Calculated properties

When ErPS [No. 62] is calculated with DFT-r2SCAN, the calculated density is 6.61 g cm⁻³ and the decomposition energy ΔEd (compound minus competing phases) is -41 meV/atom.

When the magnesium nickel arsenide MgNi4As2 [No. 136] is calculated with DFT-r2SCAN, the total magnetic moment per atom is 0.00 μB/atom.